Calculations on Co2Au10InSn3 [Cm] (collinear AFM, moments changing sign from one (110) plane to the next) with PBEsol yield a net spin moment of 0.00 μ_B/atom.
With r2SCAN, we obtain for ZrTi6C2N5 [Cm] a unit cell dimension a of 9.682 angstrom, a cell length b of 4.315 angstrom, a lattice parameter c of 6.867 angstrom, a volumetric mass density of 5.526 g/cm^3, an average nearest-neighbor distance of 2.105 angstrom and a lattice parameter β (conventional cell) of 98.23 deg.
Calculations on Y2CoCu [P4/mmm] with PBEsol (remark: not the ground state) yield a net spin moment of 0.13 μ_B/atom.
With r2SCAN, we obtain for FePd4Pt4 [C2/m] a mean atomic volume of 14.8 Å3/atom.
Calculations on TlBr2I [P63/mmc] with PBEsol (remark: without LO-TO splitting) yield an ω_max(Γ) of 207 cm^-1.
Calculations on CuTa3Nb2Ru6 [P4mm] with PBEsol yield a DOS near EF (about ±0.4 eV) of 0.760 states/eV per atom, a Voigt–Reuss–Hill shear modulus of 70.92 GPa, an E_Hill of 194.2 GPa, a stiffness matrix element C11 of 333.9 GPa, a stiffness matrix element C12 of 215.5 GPa and a stiffness matrix element C13 of 215.5 GPa.
With M06-2X, we obtain for Cs2Sr2AsSb [P4mm] a calculated band gap of 3.47 eV.
With r2SCAN, we obtain for LaZn5 [F-43m] a volumetric mass density of 6.994 g/cm^3, an average nearest-neighbor distance of 2.843 angstrom, a unit cell dimension a of 7.619 angstrom and an average distance from the Zn site to its first coordination shell of 2.894 angstrom.